Calculated properties

Calculations on the band of the O-H stretch of weakly hydrogen-bonded OH bonded to Si (one mode per cell) at the reacting site after the step O-H* + Ru(EtCp)(dmpd) → O-Ru(dmpd)* + EtCpH (dmpd = 2,4-dimethylpentadienyl) on α-cristobalite SiO2(101) with 4.9 single silanols per nm² (1.6 nm² cell) with r2SCAN+rVV10 (remark: such values missed their lab check in r2SCAN+rVV10; the product may have lower forms) yield a ν̃_harm of 3414 cm⁻¹ and a harmonic frequency of the deuterated isotopologue (D replacing H) of 2490 cm⁻¹.

With ωB97M-V//r2SCAN+rVV10, we obtain for CO on an a-Si3N4 slab with 4.3 F and 4.3 NH groups per nm² (non-dissociative adsorption, θ = 0.86 nm⁻²) (remark: not checked against measurements; one small patch, and a learned potential made the glass; the surface is metastable, as it has a lower form; at best metastable, as a reacted form is lower in r2SCAN+rVV10) an E_ad (negative values indicate attraction to the surface) of -0.27 eV.

With r2SCAN+rVV10, we obtain for a T-phase (P42/nmc) Hf0.5Zr0.5O2 (101) film with 6 layers of metal ions and vacuum on both sides (indices on the 3.6×3.6×5.2 Å cell, Hf/Zr in alternate planes, no passivation, 2 Nd_Hf and 1 V_O per 45 Å² supercell, dopants in the top cation layer) (remark: not checked against measurements; the doped film is only metastable) an average change in bond vectors upon doping, cation layer 1 counted from the surface near the dopants of 0.43 Å, an average change in bond vectors upon doping, cation layer 2 counted from the surface near the dopants of 0.43 Å, an average change in bond vectors upon doping, cation layer 3 counted from the surface near the dopants of 0.10 Å, an average change in bond vectors upon doping, cation layer 4 counted from the surface near the dopants of 0.03 Å, an average change in bond vectors upon doping, cation layer 5 counted from the surface near the dopants of 0.01 Å and an average change in bond vectors upon doping, cation layer 6 counted from the surface near the dopants of 0.01 Å.

Calculations on a Ga atom (bonded to 4 O at 1.82 to 1.88 Å) (the lower in coupling of 2 such) in amorphous Ga-Zn oxide (Ga:Zn = 2:1) (defect-free, quenched sample 8) with DFT (r2SCAN) (remark: such values missed their lab check; a learned potential made the glass) yield a ⁷¹Ga NMR quadrupolar coupling parameter C_Q of -18.7 MHz and an electric field gradient asymmetry parameter of 0.51.

Calculations on an O atom (bonded to 4 Zn; 3.23 Å from the defect) at an O vacancy (charge +2; the missing O was bonded to 4 Zn; nearest metals Zn at 2.0 Å, Zn at 2.1 Å, Zn at 2.3 Å, Zn at 2.5 Å and Zn at 3.5 Å) in In-Zn-O in the amorphous phase (In:Zn at. ratio 1:2) with HSE06 on r2SCAN geometries (remark: such values missed their lab check; a learned potential made the glass; includes a lasting rearrangement of the glass) yield a nuclear quadrupole coupling constant C_Q of ¹⁷O of -1.69 MHz.

With r2SCAN+rVV10 on rescaled rev-vdW-DF2 geometries, we obtain for Br in place of one Mo atom 1.2 Å below the Si-terminated hexagonal MoSi2(10-11) surface (Br relaxes off the site) (remark: the same calculation in rev-vdW-DF2 missed its lab check on pure metals; metastable, as the impurity lies lower away from the site) a Br-for-Mo substitutional energy with μ(Br) = E(HBr, gas) − ½E(H2, gas) and μ(Mo) = E(solid Mo) per atom of 1.37 eV.

With HSE06+rVV10 on r2SCAN+rVV10 geometries, we obtain for single Ga atom on freestanding 1T-ZrS2 monolayer with two S vacancies at nearest sites on opposite faces (remark: the same calculation in r2SCAN+rVV10 missed its lab check; the empty opening is metastable) an E_bind at the most favourable binding site, free-atom reference, positive when bound of 2.35 eV and a most favorable site energy, adatom on the perfect sheet as reference of 0.07 eV.

With RPBE//r2SCAN+rVV10, we obtain for the reaction 1/2 O2(g) → O(surface) on diamond(100)-(2×1), with one H on each dimer atom, after adsorbing 15.8 O per nm² (1.01 nm² cell) (remark: r2SCAN+rVV10 missed its lab check on metals) an integral reaction energy at this coverage, averaged from zero coverage of -1.19 eV and an average reaction energy from 7.9 per nm² to this coverage of -0.97 eV.

With transition-state theory on PBEsol, we obtain for the Fe monomer at an A step (square microfacet) on Hf(0001) (remark: the same calculation in r2SCAN+rVV10 missed its lab check on barriers; functionals disagree on its spin; the prefactor is assumed, and may be tenfold off) an exchange rate per path for step descent at 25 °C of 1.6e+06 s⁻¹, an exchange rate per path for step descent at 100 °C of 3.5e+07 s⁻¹, an exchange rate per path for step descent at 250 °C of 1.2e+09 s⁻¹ and an exchange rate per path for step descent at 400 °C of 8.3e+09 s⁻¹.

Calculations on a complex of Ga-site Li and Ga-site Be in monoclinic Ga2O3 (lowest-energy structure taken separately for each charge) with hybrid DFT (HSE06) (remark: not checked against measurements) yield a relaxation volume ΔV_rel of the 0 charge state of -1.0 Å^3.

Calculations on the reaction Hf(MeCp)(NH2)* + H* → Hf(NH2)* + MeCpH* on Hf/N-terminated HfN(100) (MeCpH: 1-methylcyclopentadiene) with rev-vdW-DF2 (remark: this method missed its lab check; only an estimate, as no saddle converged) yield an E_a relative to separately adsorbed reactants of 3.29 eV.

With hybrid DFT (HSE06), we obtain for a Si vacancy near the interface of SiO2 on Si(111) (3.8 Å into the Si from interface 2, at a site bonded to 4 Si) (remark: one site in one model; one charge is only metastable; a nearby site is lower; a lower state of another sort isn't counted; this method missed its lab check; includes rebonding) an ε_vert(-1→-2) − E_V(Si) of 1.43 eV, a lattice relaxation energy following the vertical -1 → -2 transition of 0.24 eV, an ε_vert(-2→-1) − E_V(Si) of 0.72 eV, a lattice relaxation energy following the vertical -2 → -1 transition of 0.47 eV and a configuration-coordinate difference ΔQ between the -1 and -2 charge states of 7.0 amu^½ Å.

Calculations on an extra tin atom in porous organosilicate glass (SiCOH) with a 2:3 methyl-to-Si ratio (E_F at midgap) with r2SCAN+rVV10 on r2SCAN geometries (remark: not checked against measurements; the glass is a bond-switching model; a higher charge may be more stable; no lower charge was tried) yield a lowest-energy charge state of 0.00 e.

With r2SCAN molecular dynamics, we obtain for one impact of a neutral 25 eV Cl atom on Cl-terminated Si(100)-(2×1) (one Cl per dimer atom) (normal incidence, b = 1.91 Å and 0.14 Å to Si atoms at 1.2 Å and 2.5 Å below the top respectively, T_s = 0 K, depth counted from the highest atom of the host, positive below) (remark: one trajectory, not a mean) a projectile kinetic energy at 545.4 fs of 0.09 eV.

Calculations on an O atom (bonded to 1 In and 2 Ga; 3.71 Å from the defect) at an O vacancy (charge +2; the missing O was bonded to 1 In and 2 Ga; nearest metals Ga at 2.0 Å, Ga at 2.1 Å, In at 2.2 Å, Ga at 3.3 Å and Ga at 3.5 Å) in In-Ga-O in the amorphous phase (In:Ga at. ratio 1:2) with HSE06 on r2SCAN geometries (remark: such values missed their lab check; a learned potential made the glass) yield a nuclear quadrupole coupling constant C_Q of ¹⁷O of 5.59 MHz.

With PBEsol ΔSCF on r2SCAN+rVV10 geometries, we obtain for a C atom (in C3H7O; bonded to 3 H and C; one of 2 alike) of the adsorbed product of the step Ti(OiPr)4 → Ti(OiPr)3* + OiPr* on bare, unpassivated (-111) surface of the monoclinic polymorph of HfO2 (surface coverage 0.76 nm⁻²) (remark: not checked against measurements; the product may have lower forms) a core-level C 1s binding-energy shift (relative to C bonded to 3 H and C in gaseous Ti(OiPr)4) of -0.58 eV.

With r2SCAN on r2SCAN+rVV10 geometries, we obtain for a C atom (bonded to 3 H and N) of intact adsorbed MeNH2 on pristine (0001) facet of α-phase Al2O3 (surface coverage 0.73 nm⁻²) an initial-state Bader charge of C (no core hole) of 0.26 e, a net Bader charge of the core-ionized carbon atom, core-hole charge included of -0.80 e and a ΔN_Bader of the adsorbate (core-hole state minus ground state, overestimates charge transfer) of 0.09.

With LC-ωPBE-D3(BJ)/SMD//B3LYP-D4, we obtain for splitting of Si(OH)3–CH3 (a cluster mimicking low-k organosilica) at the Si–C bond by HF under aqueous conditions (microsolvated by 4 extra waters, 1 mol/L etchant, associative route) (remark: this method missed its lab check) an effective activation Gibbs energy at 25 °C (maximum rise above the lowest preceding minimum, reactants included) of 171.8 kJ/mol and a log10 of the Eyring rate constant per bond (s⁻¹) at 25 °C and 1 M etchant of -17.3.

Calculations on a C atom (in C7H11HfN; bonded to H, 2 C and Hf; one of 5 alike) of the adsorbed product of the step O-H* + O-Hf(C5H5)(NMe2)2* → (O)2Hf(C5H5)(NMe2)* + HNMe2 (earlier: HfCp(NMe2)3 binds at O-H and loses NMe2 as HNMe2) on La2O3(0001) (hexagonal, hydroxylated, 10.0 OH/nm²) (surface coverage 0.83 nm⁻²) with PBEsol ΔSCF on r2SCAN+rVV10 geometries (remark: its lab check passed, but had no case like this; one of several forms of this termination; the surface is metastable, as it has a lower form; the product may have lower forms; a little less sure, as it converged slowly) yield a BE(C 1s) relative to E_vac of the surface prior to adsorption (single-line experimental calibration) of 288.79 eV.

Calculations on the gas-phase reaction ZrCpBr3 → ZrCpBr2 + Br with a collision-limit estimate on ωB97M-V//PBE0-D3(BJ) (remark: not checked against measurements) yield a log₁₀ of the upper-bound high-pressure-limit rate coefficient in s⁻¹ at 200 °C of -24.8, a log₁₀ of the upper-bound high-pressure-limit rate coefficient in s⁻¹ at 300 °C of -17.5 and a log₁₀ of the upper-bound high-pressure-limit rate coefficient in s⁻¹ at 400 °C of -12.4.

Calculations on a bilayer of WSSe (S-W-Se from the bottom) on WSSe (Se-W-S from the bottom) sliding from AbA BcB to AbA CaC stacking (at -2% biaxial strain, sites lettered from the bottom, anions in capitals) with r2SCAN+rVV10 (remark: not checked against measurements) yield a shear domain wall energy (Frenkel-Kontorova model) of 1.003 eV/nm, a tensile domain-wall energy per unit length in the FK model of 1.586 eV/nm and a width of a tensile domain wall in the Frenkel–Kontorova model of 7.41 nm.

With r2SCAN with HSE06 band edges, we obtain for interstitial Ru in InAl3As4 (P-43m) (an ordered alloy) (remark: a lower state may be missing; less sure for a partly filled d or f shell; a charge may not be stable) a (0/-2) charge transition level above the VBM of 1.97 eV and a (0/-2) charge transition level below the CBM of 0.18 eV.

With r2SCAN+rVV10//rev-vdW-DF2, we obtain for HBr adsorbed on Al-terminated D023-ZrAl3(110) (remark: the same calculation in rev-vdW-DF2 missed its lab check on binding energies) a G_ads (harmonic), 10 Pa, 200 °C of 0.71 eV, a G_ads (harmonic), 10 Pa, 300 °C of 0.91 eV and a G_ads (harmonic), 10 Pa, 400 °C of 1.11 eV.

With LAK on r2SCAN geometries, we obtain for heavily chlorine-doped ZnSe (F-43m, 1.4×10²¹ dopant atoms/cm³ on 6.25% of the selenium sites) (regularly spaced neutral dopants, constrained to the pristine r2SCAN cell, no SO coupling) (remark: the same calculation in HSE06 missed its lab check; the sampled k-points may miss some valleys) an E_F relative to the VB edge of 3.476 eV, an optical band gap widening of 1.299 eV, a m*_opt (electrons) of 0.425 m₀ and an unscreened Drude plasma energy of 2.11 eV.

Calculations on a shorted capacitor of tetragonal (P42/nmc) ZrO2 (100) between RuAl(110) electrodes (8 cation planes thick, clamped to the polar phase's lattice, pseudocubic indices, fourfold axis in the plane along the polar phase's long axis, CsCl-type RuAl strained to fit the film, abrupt single-domain model) with r2SCAN+rVV10 (remark: not checked against measurements) yield a magnitude of the out-of-plane electric field in the film of 0.1 MV/cm.

Calculations on Si impurity at the coincidence interface of (111)-oriented Cu and (0001)-oriented Ti (solute coverage 1 atom per 0.66 nm², 4:3 coincidence cell, 30° rotation, Ti strained -0.6% and -0.6%) with DFT (r2SCAN) (remark: not checked against measurements; an idealized interface, with no sites tried inside the Ti; the conductor would break within itself first) yield a free-surface segregation energy E_seg (substitutional site in bulk Cu → Ti fracture surface, negative if bound) of 0.04 eV.

Calculations on gaseous Sb(NMe2)3 (name: tris(dimethylamido)antimony) with G0W0@ωB97X-D3(BJ)//ωB97X-D3(BJ) (remark: not checked against measurements) yield a negative of the energy of occupied level 8 relative to vacuum, counted from the highest, degenerate levels grouped of 13.0 eV, a negative of the energy of occupied level 9 relative to vacuum, counted from the highest, degenerate levels grouped of 13.6 eV, a negative of the energy of occupied level 10 relative to vacuum, counted from the highest, degenerate levels grouped of 14.0 eV, a negative of the energy of occupied level 11 relative to vacuum, counted from the highest, degenerate levels grouped of 14.5 eV, a negative of the energy of occupied level 12 relative to vacuum, counted from the highest, degenerate levels grouped of 14.8 eV and a negative of the energy of occupied level 13 relative to vacuum, counted from the highest, degenerate levels grouped of 15.2 eV.

With PBEsol on r2SCAN+rVV10 geometries, we obtain for perovskite BaTiO3 with 2 Gd for Ba and 1 Ba vacancy in 8 formula units (lowest arrangement found, stress-free, space group P4mm, pseudocubic axes a ≤ b ≤ c) (remark: not checked against measurements; functionals give different forms of the perovskite cell) a mean Ba Born charge Z* parallel to a of 2.70 e, an average Ba Born charge Z* parallel to b of 2.70 e, a mean barium Born dynamical charge along c of 2.97 e, a mean Gd Born charge Z* parallel to a of 4.01 e, an average Gd Born charge Z* parallel to b of 4.01 e and a mean gadolinium Born dynamical charge along c of 3.91 e.

Calculations on a short-circuited Mo(110)/Hf0.5Zr0.5O2(001)/Mo(110) capacitor with a polar Pca2_1 film (8 cation planes thick, ordered alloy, bcc Mo strained to fit the film, abrupt single-domain model, polarization counted from cubic fluorite, with Sr in place of all the outermost cations and 1 O removed for each outermost cation at its top interface, polarized toward the top interface) with PBEsol on r2SCAN+rVV10 geometries (remark: not checked against measurements; the film became distorted at an interface) yield an n-type Schottky barrier shift at the top interface with respect to the stoichiometric case of 1.07 eV.

Calculations on Na-alloyed KTaO3 perovskite with 6 Na on the K sublattice per 8 formula units (single SQS, zero stress, space group P42mc, pseudocubic axes a ≤ b ≤ c) with PBEsol on r2SCAN+rVV10 geometries (remark: not checked against measurements) yield a mean Ta Born charge Z* parallel to a of 8.41 e, an average Ta Born charge Z* parallel to b of 8.49 e, a mean tantalum Born dynamical charge along c of 8.49 e, a mean O Born charge Z* parallel to a of -3.17 e, an average O Born charge Z* parallel to b of -3.20 e and a mean oxygen Born dynamical charge along c of -3.20 e.

With DFT (r2SCAN), we obtain for a Zn atom (bonded to 4 O at 1.97 to 2.07 Å) in Ga-Zn-O in the amorphous phase (Ga:Zn at. ratio 5:1) (non-defective cell, melt-quench realization 4) (remark: such values missed their lab check; a learned potential made the glass) a ⁶⁷Zn NMR quadrupolar coupling parameter C_Q of -11.5 MHz and an electric field gradient asymmetry parameter of 0.63.

With PBEsol on HSE06 geometries, we obtain for Al-site Re in wurtzite AlN (P63mc, #186) (charge -1, spin 5/2, about C3v symmetry, nucleus: Re with 4 N at 2.09 to 2.15 Å, part of the defect and with the most spin) (remark: transition-metal guests' couplings missed their lab check; the orbital term is left out, and may be large) an anisotropic ¹⁸⁷Re hyperfine constant b (A∥ = a + 2b) of -2.78 MHz.